orthorhombic potassium lithium copper chloride (KLiCu2Cl4) (I222, orthorhombic), (001) surface, slab thickness = 8.0 Å by rev-vdW-DF2 (remark: doubtful: it includes the strain energy of another functional's geometry) -> surface energy 0.19 J/m2
PdSe (P42/mmc), (101) surface, 6.3 Å film by HSE06 -> theoretical band gap 0.97 eV; vs measured: PdSe (B34, P42/m): band gap 0.2 eV (polycrystal, thermal gap, n-type)
monoclinic hafnium molybdenum oxide (HfMoO5) (C2/c, monoclinic) by PBEsol (remark: doubtful: it relaxed to a cell whose proportions differ from the given one's by over 8%) -> hole mass (harmonic mean over directions) 0.622 m_e, shear modulus (Hill average) 22.59 GPa, Young's modulus (Hill average) 56.86 GPa, highest zone-centre vibration of the computed cell 966.5 cm⁻¹, Poisson's ratio (Hill average) 0.258, longitudinal speed of sound in a polycrystal 3.748 km/s
HfTiSi (P4/nmm) by PET-OMat-S (machine-learned potential) -> elastic constant C44 73.89 GPa, Poisson's ratio (Hill average) 0.313
Ag9Al2Sn (P4/mmm), Fe substituting for Al, 1 in 4 by r²SCAN -> substitution energy 1.35 eV
trigonal Ca2H3Br(10-10) surface (P-3m1, trigonal), slab thickness = 10.0 Å by PBEsol -> surface energy 0.97 J/m2
Sr3CaRh8 (Cm), neutral Sr vacancy (next to 12 Rh and 4 Sr), 36-atom cell by r²SCAN+D3(BJ) (remark: doubtful: the average over energy may be far from the value at the Fermi level itself, and can even change the other way) -> density of states within about 0.4 eV of the Fermi level 1.079 states/eV per atom
tetragonal rubidium sodium tantalum selenide (RbNa2TaSe4) (I-42m, tetragonal), bromine substituting for selenium (BrSe), 1/16 substitution by PBEsol (remark: doubtful: the moment doesn't fit the electron count, so bands are partly filled on this k-mesh) -> net spin moment of the cell 0.750 μB, largest spin moment on one atom 0.354 μB
monoclinic thallium nickel oxide (TlNi3O6) (C2/m, monoclinic), (010) surface, slab thickness = 16.9 Å by r²SCAN -> largest spin moment on one atom 0.817 μB
tetragonal scandium manganese rhodium boride (Sc2MnRh5B2) (P4/mbm, tetragonal) by r²SCAN (remark: not the ground state) -> density of states within about 0.4 eV of the Fermi level 0.361 states/eV per atom, spin polarisation near the Fermi level 25.90 %, largest spin moment on one atom 3.964 μB
Ba2Pt2In (C2/c), (100) surface, 10.1 Å film by HSE06 -> work function 2.30 eV
cubic intermetallic ZrTiMoCu (F-43m, cubic), chromium substituting for titanium (CrTi), 1/8 substitution by r²SCAN+rVV10 (remark: doubtful) -> net spin moment of the cell 3.34 μB
intermetallic NbPd8, (100) film, slab thickness ca. 8 Å, Miller indices {110} in the underlying cubic lattice, Ni substitution at the outermost Pd positions by PBEsol -> mean distance to the nearest neighbour 2.511 Å, height between the outermost atoms 6.346 Å, distance from a replaced site to the nearest atom of the rest of the film 2.453 Å
monoclinic yttrium indium selenide (YInSe3) (P2_1/m, monoclinic), (010) surface, slab thickness = 8.3 Å by PBEsol -> ionization energy 5.77 eV
orthorhombic indium gallium antimonide (In2GaSb3) (Imm2, orthorhombic), (010) surface, slab thickness = 13.5 Å by LDA -> ionization energy 4.52 eV
rhombohedral TaRe3S4Te4 (R3m, rhombohedral) by MS-PBEl -> density of states within about 0.4 eV of the Fermi level 0.398 states/eV per atom
tetragonal titanium vanadium germanide (Ti2VGe2) (P4/mbm, tetragonal), (101) surface, slab thickness = 9.3 Å by rev-vdW-DF2 (remark: doubtful: it includes the strain energy of another functional's geometry) -> surface energy 2.17 J/m2
trigonal intermetallic RuRhCoAl3 (P3m1, trigonal), cadmium substituting for aluminum (CdAl) (next to 6 Al, 3 Co, 2 Rh and 3 Ru), 1/18 substitution by r²SCAN -> substitution energy 2.93 eV
tetragonal intermetallic MnFe3Ni2(110) surface (P4mm, tetragonal), slab thickness = 4.0 Å by HSE06 -> net moment 2.54 μB/atom
Zr3MoRh2 (P4/mmm) by LDA -> density of states within about 0.4 eV of the Fermi level 0.711 states/eV per atom
rhombohedral Ga2Al3As2Sb3(11-20) surface (R3m, rhombohedral), slab thickness = 6.3 Å by HSE12s -> ionization energy 5.38 eV
rhombohedral hafnium oxide (Hf4O) (R-3, rhombohedral), neutral oxygen vacancy (VO) (site 2 of 2), 30-site supercell by HSE06 -> theoretical gap between filled and empty levels 0.000 eV
orthorhombic Zn3S2Se(110) surface (Cmc2_1, orthorhombic), slab thickness = 3.8 Å by HSE06 -> theoretical smallest direct gap 4.092 eV
tetragonal zircon bismuth orthovanadate (I4_1/amd, tetragonal), lithium substituting for vanadium (Li_V), 12.5% Li substitution by r²SCAN+D3(BJ) -> net spin moment of the cell 2 μB, largest spin moment on one atom 0.354 μB